Simulation summary

CuPd(110) on Hf-ended SrHfO3(010) (orthorhombic perovskite structure) | r2SCAN+rVV10 (remark: this method failed a lab check: a work of adhesion's change between two substrates) | work of separation: 1.43 J/m² | work of adhesion (at most twice the metal's surface energy): 1.43 J/m² | contact angle: 105 degrees
Cmc21 Si2N2O(110) on R-3c TeO3(01-12) | r2SCAN+rVV10 with HSE06 band edges | valence offset (film less substrate): 0.579 eV | conduction offset (film less substrate): 4.08 eV
Si/Si0.6875Ge0.3125 on Si0.8125Ge0.1875(110) | HSE06 with spin–orbit coupling | electron barrier from the first layer into the second: 0.137 eV | hole barrier from the first layer into the second: -0.248 eV | calculated first layer's gap: 1.07 eV | calculated second layer's gap: 0.961 eV
Fm-3m Cu(100) on P42/nmc ZrO2(001) | r2SCAN+rVV10 | shortest distance across: 2.10 Å | interface dipole: 0.325 eV
F-43m CdSe(110) on P63/mmc MoSe2(0001), fit 2 | r2SCAN+rVV10 with HSE06 band edges | valence offset (film less substrate): -0.671 eV | conduction offset (film less substrate): -0.682 eV
2D heterostructure W0.5Mo0.5Te2/WSSe | r2SCAN+rVV10 with HSE06 band edges | electron barrier from the lower sheet into the upper: -0.321 eV
P6_3/mmc WS2 (0001) grown on F-43m InAs (111)A | r2SCAN+rVV10 with HSE06 band edges | valence offset (film less substrate): -0.982 eV | conduction offset (film less substrate): 0.231 eV
Fd-3m YPt2 (110) grown on R-3m CaCN2 (01-12) | r2SCAN+rVV10 | shortest distance across: 2.18 Å | interface dipole: 1.77 eV
Fm-3m Co2MnAl(100) on R-3m Ca2PI(10-14) | r2SCAN+rVV10 (remark: this method failed a lab check: work of separation) | work of separation: 1.30 J/m²
Fm-3m Ag (100) grown on P4_2/mnm ZnSb2O6 (100) | r2SCAN+rVV10 (remark: this method failed a lab check: work of separation) | work of separation: 1.19 J/m²
P21/c XeF3(10-1) on R-3m Ge4As2Te7(0001) | r2SCAN+rVV10 with HSE06 band edges | valence offset (film less substrate): -3.92 eV
Pm-3m Sr3SnO(110) on Cmcm SrSn(010) | r2SCAN+rVV10 | work of separation: 0.582 J/m² | shortest distance across: 3.29 Å | contact potential: -0.237 eV